At the SevenNet-0 (machine-learned potential) level, PbSrNb<sub>2</sub>O<sub>6</sub> (lead strontium niobium oxide) (P4/mmm, No. 123) (remark: without LO-TO splitting) shows an ω<sub>max</sub>(Γ) of 597 1/cm.
At the r2SCAN level, yttrium orthoaluminate (YAlO<sub>3</sub>) (R-3c, No. 167) (under biaxial strain of +2.25% in the (0001) plane) (remark: without LO-TO splitting) shows an ω<sub>max</sub>(Γ) of 741 1/cm.
According to LDA, InBN<sub>2</sub> (P-4m2, No. 115) (+1% axial strain in the [110] direction) (remark: without LO-TO splitting) has an ω<sub>max</sub>(Γ) of 893 1/cm.
At the PBE level, TaSbO5 (I4mm) (remark: without LO-TO splitting) shows an ω<sub>max</sub>(Γ) of 944 1/cm.
According to MACE-MPA-0 (machine-learned potential), Hf<sub>4</sub>Ti<sub>4</sub>Si<sub>5</sub> (hafnium titanium silicide) (Cmmm, No. 65) (remark: doubtful: it relaxed to a cell whose proportions differ from the given one's by over 8%; without LO-TO splitting) has an ω<sub>max</sub>(Γ) of 376 1/cm.
At the PBE+D3 level, a two-dimensional (2D) nanosheet of MgCdCl₄ (remark: without LO-TO splitting) shows an ω<sub>max</sub>(Γ) of 340 1/cm.
At the PBEsol level, YSc<sub>2</sub>In<sub>2</sub>N<sub>5</sub> (yttrium scandium indium nitride) (Imm2, No. 44) (+1.6% equibiaxial strain in (001), other strain components zero) (remark: without LO-TO splitting) shows an ω<sub>max</sub>(Γ) of 574 1/cm.
At the PET-OMat-S (machine-learned potential) level, LiCaTiH<sub>6</sub> (lithium calcium titanium hydride) (F-43m, No. 216) (remark: without LO-TO splitting) shows an ω<sub>max</sub>(Γ) of 1616 1/cm.
According to PBE, Al<sub>2</sub>AsSb (R3m, No. 160) (+2.4% equibiaxial strain in (10-10), other strain components zero) (remark: without LO-TO splitting) has an ω<sub>max</sub>(Γ) of 322 1/cm.
According to CHGNet 0.3.0 (machine-learned potential), an ultrathin sheet of tin disulfide (SnS<sub>2</sub>) (remark: without LO-TO splitting) has an ω<sub>max</sub>(Γ) of 254 1/cm.
According to PET-MAD-S 1.6 (machine-learned potential), ruthenium dioxide (RuO<sub>2</sub>) (P4<sub>2</sub>/mnm, No. 136) (+1% axial strain in the [001] direction) (remark: without LO-TO splitting) has an ω<sub>max</sub>(Γ) of 703 1/cm. Experimentally, unstrained RuO2 (rutile, P42/mnm) has a highest zone-centre phonon of 716 cm⁻¹ (single crystal, B2g, highest of Raman-active modes only, Raman scattering).
At the PET-MAD-S 1.6 (machine-learned potential) level, SrCsBrCl<sub>2</sub> (P4/mmm, No. 123) (remark: without LO-TO splitting) shows an ω<sub>max</sub>(Γ) of 243 1/cm.